Calculated properties

With HSE06@PBE, we obtain for the (001) surface of Ge2Si3 (space group C2/m) (5.3 Å film, hydrogen-capped) an E_vac − E_CBM of 2.73 eV.
With DFT-PBEsol, we obtain for rhombohedral antimony (0001) (space group R-3m) (slab thickness = 3.7 Å) an E_vac − E_CBM of 4.23 eV.